Calculated properties

When a surface O atom (bonded to 2 Ga, and to Zr of the adsorbate; 1.6 Å below the adsorbate-free surface's top heavy atom) beside the adsorbed product of the step O-H* + ZrCp(NMe2)3 → O-Zr(C5H5)(NMe2)2* + HNMe2 on hydroxylated β-Ga2O3(010), with 5.8 terminal OH and 5.8 bridging OH per nm² (coverage 0.73 per nm²) is calculated with r2SCAN on r2SCAN+rVV10 geometries (remark: the product may have lower forms), the initial-state Bader charge of O (no core hole) is -1.30 e and the Bader charge of O with the core hole (hole charge included) is -0.79 e.
When a surface O atom (bonded to H and 3 In; 0.1 Å above the adsorbate-free surface's top heavy atom) beside reacted HF (split into F (on In) and H (on O)) on bare (111) slab of bixbyite-phase In2O3 (coverage 0.56 × 10¹⁴ cm⁻²) is calculated with r2SCAN on r2SCAN+rVV10 geometries (remark: other products may be lower), the initial-state Bader charge of O (no core hole) is -1.32 e and the Bader charge of O with the core hole (hole charge included) is -0.84 e.
When the N-O pair (N(P)–O(P)) in zinc-blende indium(III) phosphide (F-43m, no. 216) (charge +1, atom: O with 3 In at 2.22 to 2.23 Å, part of the defect) is calculated with r2SCAN, the ground-state partial charge on oxygen from Bader analysis is -1.13 e.
When the F-Hf pair (F(O)–Hf(Al)) in corundum (aluminium oxide) (q = 0) is calculated with r2SCAN, the Bader charge of one O atom 2.6 Å from the defect center is -1.56 e, the Bader charge of one O atom 2.7 Å from the defect center is -1.67 e, the Bader charge of one O atom 3.0 Å from the defect center is -1.67 e, the Bader charge of one Al atom 3.0 Å from the defect center is 2.51 e, the Bader charge of one O atom 3.2 Å from the defect center is -1.59 e and the O Bader charge averaged over 2 atoms located 3.4 Å from the center of the defect is -1.67 e.
When an O atom (in HO3; bonded to O, and to Ge of the surface) of reacted O3 (turned into HO3 (with H from the slab, on Ge)) on Ge(100)-(2×1) with two H atoms per dimer, one at each end (coverage 0.78 × 10¹⁴ cm⁻²) is calculated with r2SCAN on r2SCAN+rVV10 geometries (remark: other products may be lower; less sure, as electrons probably drifted into a level that the hole pulls down), the Bader charge of O with the core hole (hole charge included) is -0.34 e and the increase in the adsorbate's Bader electron population with the core hole (an overestimate of the charge transfer) is 0.38.
We ran r2SCAN on r2SCAN+rVV10 geometries on a surface O atom (bonded to 2 H and 2 La; donating an H bond to O; 0.2 Å below the adsorbate-free surface's top heavy atom) beside reacted Cl2 (split into 2 × Cl (on La)) on hydroxylated hexagonal La2O3(0001) (10.0 OH/nm²) (coverage 0.83 × 10¹⁴ cm⁻²) (remark: one of several forms of this termination; the surface is metastable, as it has a lower form; other products may be lower) and found that its initial-state Bader charge of O (no core hole) is -1.36 e.
When the Cl-Y pair (Cl(O)–Y(Zr)) in monoclinic zirconium oxide (P2_1/c, no. 14) (0 charge state, on the oxygen site with 3 zirconium neighbors between 2.05 and 2.16 Å) is calculated with r2SCAN, the O Bader charge averaged over 2 atoms located 2.2 Å from the center of the defect is -1.35 e, the Bader charge of one O atom 2.3 Å from the defect center is -1.36 e, the Bader charge of one O atom 2.6 Å from the defect center is -1.32 e, the Bader charge of one Zr atom 2.8 Å from the defect center is 2.59 e, the Bader charge of one Zr atom 2.9 Å from the defect center is 2.60 e and the Bader charge of one O atom 3.0 Å from the defect center is -1.29 e.
We ran r2SCAN on an added O atom (bonded to 3 W at 2.11 to 2.26 Å and 2 Hf at 2.41 to 2.43 Å; 1.4 Å outside the electrode's outer plane) at interstitial O (1.4 Å outside the electrode's outer plane) in a stack of sandwich of non-crystalline HfO2 between tungsten (110) slabs enriched in oxygen by 6.2 atoms per nm² (remark: one small model of the interface; the stack has a lower, rebuilt form) and found that its ground-state atoms-in-molecules (AIM) charge on O is -1.28 e.
When an O atom (in C2H3O2; bonded to C, and to Ta of the surface) of reacted acetic acid (split into C2H3O2 (on Ta) and H (on O)) on amorphous Ta2O5 with 4.7 OH per nm² (coverage 0.79 per nm²) is calculated with r2SCAN on r2SCAN+rVV10 geometries (remark: one small patch, and a learned potential made the glass; the surface is metastable, as it has a lower form; other products may be lower), the initial-state Bader charge of O (no core hole) is -1.25 e, the Bader charge of O with the core hole (hole charge included) is -0.73 e and the increase in the adsorbate's Bader electron population with the core hole (an overestimate of the charge transfer) is 0.25.
We ran r2SCAN on r2SCAN+rVV10 geometries on an O atom (bonded to H and O, and to Hf of the surface; donating an H bond to F; one of 2 alike) of intact adsorbed H2O2 on a-HfO2 (6.7 F/nm²) (coverage 0.84 × 10¹⁴ cm⁻²) (remark: one small patch, and a learned potential made the glass; the surface is metastable, as it has a lower form; a bond of the surface opens) and found that its initial-state Bader charge of O (no core hole) is -0.70 e and its initial-state ΔBE(O 1s) range across like atoms (max − min) is 0.23 eV.
We ran r2SCAN on r2SCAN+rVV10 geometries on an O atom (bonded to C and Hf; accepting an H bond from N; one of 4 alike) of intact adsorbed Hf(OMe)4 on a-Si2N2O carrying 1.7 NH2, 3.4 OH and 3.4 NH groups per square nanometre (coverage 0.85 × 10¹⁴ cm⁻²) (remark: one small patch, and a learned potential made the glass; the surface is metastable, as it has a lower form) and found that its initial-state Bader charge of O (no core hole) is -1.23 e, its Bader charge of O with the core hole (hole charge included) is -0.70 e, its increase in the adsorbate's Bader electron population with the core hole (an overestimate of the charge transfer) is 0.09 and its initial-state ΔBE(O 1s) range across like atoms (max − min) is 0.33 eV.
When an O atom (in C5H15N2O3Sn; bonded to 2 O) of the adsorbed product of the step O-SnMe(NMe2)2* + O3 → O-Sn(NMe2)2(OOOMe)* (earlier: SnMe(NMe2)3 binds at O-H and loses NMe2 as HNMe2) on α-cristobalite SiO2(101) with 4.9 single silanols per nm² (coverage 0.61 per nm²) is calculated with r2SCAN on r2SCAN+rVV10 geometries (remark: the product may have lower forms; less sure, as electrons probably drifted into a level that the hole pulls down), the Bader charge of O with the core hole (hole charge included) is 0.02 e and the increase in the adsorbate's Bader electron population with the core hole (an overestimate of the charge transfer) is 0.11.
We ran r2SCAN on r2SCAN+rVV10 geometries on an O atom (in C6H18N3O3Ti; bonded to O and C, and to Ti of the surface) of the adsorbed product of the step O-Ti(NMe2)3* + O3 → O-Ti(NMe2)2(NMeCH2-OOOH)* (earlier: Ti(NMe2)4 binds at O-H and loses NMe2 as HNMe2) on hydroxyl-covered anatase TiO2(001) with a terminal OH density of 4.7 × 10¹⁴ cm⁻² (coverage 0.78 × 10¹⁴ cm⁻²) (remark: the real surface's full reconstruction is left out; the product may have lower forms) and found that its initial-state Bader charge of O (no core hole) is -0.58 e.
We ran r2SCAN on the Al-Zr pair (Al(Sc)–Zr(Sc)) in bixbyite scandium(III) oxide (charge -1, on the Sc site with 6 O at 2.12 Å and the Sc site with 6 O at 2.08 to 2.16 Å, atom: O with 1 Al at 1.99 Å, 2 Sc at 2.12 to 2.18 Å and 1 Zr at 2.22 Å, 2.0 Å from the defect) and found that its ground-state partial charge on oxygen from Bader analysis is -1.46 e and its defect-induced change in the Bader charge on oxygen is -0.08 e.
We ran r2SCAN on r2SCAN+rVV10 geometries on an O atom (bonded to C, and to Si and Ti of the surface) of intact adsorbed HCHO on TiSi2(001) (Strukturbericht C54, clean surface) (coverage 0.64 × 10¹⁴ cm⁻²) (remark: the thin slab distorts; the surface is metastable, as it has a lower form) and found that its initial-state Bader charge of O (no core hole) is -1.35 e, its Bader charge of O with the core hole (hole charge included) is -0.83 e and its increase in the adsorbate's Bader electron population with the core hole (an overestimate of the charge transfer) is 0.45.
When C on O's site next to Ti on Hf's site in HfZrO4 (Pc) (polar orthorhombic phase, Hf and Zr in alternate (001) planes, charge +2, on the O site with 2 Hf at 2.04 to 2.13 Å and 1 Zr at 2.17 Å, atom: O with 1 C at 1.46 Å, 1 Ti at 2.03 Å, 1 Zr at 2.35 Å and 1 Hf at 2.64 Å, 1.5 Å from the defect) is calculated with r2SCAN, the ground-state partial charge on oxygen from Bader analysis is -1.20 e and the defect-induced change in the Bader charge on oxygen is 0.12 e.
We ran r2SCAN on an O atom (bonded to 4 Hf at 2.08 to 2.30 Å; 3.8 Å from the defect's centre; 4.1 Å into the monoclinic HfO2(010) from the electrode's outer plane) at interstitial N (1.2 Å outside the electrode's outer plane) in a stack of monoclinic HfO2(010) sandwiched between Pt(111) electrodes (remark: one small model of the interface) and found that its ground-state atoms-in-molecules (AIM) charge on O is -1.37 e and its number of electrons gained by the core-ionized atom in bands within ~1 eV of E_F is 0.00.
When an O atom (bonded to C, and to Zn of the surface; accepting an H bond from O) of intact adsorbed acetylacetone (enol) on bare zinc-blende ZnS(110) (coverage 0.82 × 10¹⁴ cm⁻²) is calculated with r2SCAN on r2SCAN+rVV10 geometries (remark: less sure, as electrons probably drifted into a level that the hole pulls down), the Bader charge of O with the core hole (hole charge included) is -0.74 e and the increase in the adsorbate's Bader electron population with the core hole (an overestimate of the charge transfer) is 0.17.
We ran r2SCAN on one oxygen atom introduced into the amorphous Ti42C17N41 structure (single supercell, highest TS on the easiest percolation path, d(Ti) = 1.88, 2.00, 2.01 Å) (remark: a learned potential made the glass) and found that its AIM charge of O is -1.16 e, its approximate volume change per added O atom is 13.1 Å³ and its largest displacement magnitude among host atoms (on C) is 0.95 Å.
We ran r2SCAN on r2SCAN+rVV10 geometries on an O atom (bonded to C and Ti) of intact adsorbed Ti(OiPr)4 on bare Mo(110) (coverage 0.65 per nm²) (remark: the hole is probably overscreened in this small cell; a charge-transfer final state, so the main line may lie higher) and found that its Bader charge of O with the core hole (hole charge included) is -0.72 e and its increase in the adsorbate's Bader electron population with the core hole (an overestimate of the charge transfer) is 0.74.
When an O atom (bonded to C; one of 2 alike) of intact adsorbed CoCp(CO)2 on clean GaAs(110) (coverage 0.74 × 10¹⁴ cm⁻²) is calculated with r2SCAN on r2SCAN+rVV10 geometries (remark: less sure, as electrons probably drifted into a level that the hole pulls down), the Bader charge of O with the core hole (hole charge included) is -0.71 e and the increase in the adsorbate's Bader electron population with the core hole (an overestimate of the charge transfer) is 0.31.
When a surface O atom (bonded to H and 3 Zn; level with the adsorbate-free surface's top heavy atom) beside reacted H2S (split into SH (on Zn) and H (on O)) on bare wurtzite ZnO(10-10) (coverage 0.75 per nm²) is calculated with r2SCAN on r2SCAN+rVV10 geometries (remark: other products may be lower), the initial-state Bader charge of O (no core hole) is -1.28 e and the Bader charge of O with the core hole (hole charge included) is -0.84 e.
We ran r2SCAN on vanadium substituting for Y in cubic yttrium(III) oxide (+2 charge state, on the yttrium site with 6 oxygen neighbors between 2.25 and 2.33 Å) and found that its O Bader charge averaged over 4 atoms located 1.8 Å from the center of the defect is -1.20 e, its O Bader charge averaged over 2 atoms located 2.6 Å from the center of the defect is -1.42 e, its Y Bader charge averaged over 2 atoms located 3.6 Å from the center of the defect is 2.20 e, its Y Bader charge averaged over 4 atoms located 3.7 Å from the center of the defect is 2.21 e, its Y Bader charge averaged over 4 atoms located 3.9 Å from the center of the defect is 2.21 e and its Y Bader charge averaged over 2 atoms located 4.0 Å from the center of the defect is 2.20 e.